Calculated properties

As measured, InSe (R3m) has a formation enthalpy of -118 kJ/mol (rhombohedral, 298 K). With PBE+D3(BJ), we obtain for indium(II) selenide (InSe) (No. 160) a formation energy per atom of -0.49 eV/atom. With PET-OMat-S (machine-learned potential), we obtain for Al9In3S14 (Pm) a formation energy per atom of -0.76 eV/atom. With PET-MAD-S 1.6 (machine-learned potential), we obtain for InGaSb2 (P3m1) a formation energy per atom of -0.20 eV/atom. With r2SCAN+D3(BJ), we obtain for a freestanding sheet of CdI2-type stannic selenide (1 layer) a formation energy per atom of -0.36 eV/atom. Calculations on Pb4Se3Te (C2/m) with PET-OMat-S (machine-learned potential) yield a formation energy per atom of -0.52 eV/atom. With PBE+D3(BJ), we obtain for TaNbS4 (P63/mmc) a formation energy per atom of -1.18 eV/atom. With rSCAN, we obtain for Sn2Si3Ge5 (Cm) (remark: doubtful: it includes the strain energy of another functional's geometry) a formation energy per atom of 0.07 eV/atom. Calculations on In5P4As (R3m) with revPBE+D3(BJ) (remark: doubtful: it includes the strain energy of another functional's geometry) yield a formation energy per atom of -0.11 eV/atom. In experiments on LaC2 (I4/mmm), the formation enthalpy is -17 kcal/mol (298 K). Calculations on tetragonal LaC2 (I4/mmm) with DFT-LDA (remark: doubtful: it includes the strain energy of another functional's geometry) yield a formation energy per atom of -0.08 eV/atom. Calculations on CaLa3Sn2 (No. 164) with DFT (PBEsol) (remark: doubtful: it includes the strain energy of another functional's geometry) yield a formation energy per atom of -0.61 eV/atom. Calculations on NbS2Se2W (No. 8) with r2SCAN+D3(BJ)-ATM (remark: doubtful: it includes the strain energy of another functional's geometry) yield a formation energy per atom of -0.95 eV/atom. With SevenNet-0 (machine-learned potential), we obtain for Cd2Ga2GeO8Zn (No. 8) a formation energy per atom of -1.50 eV/atom.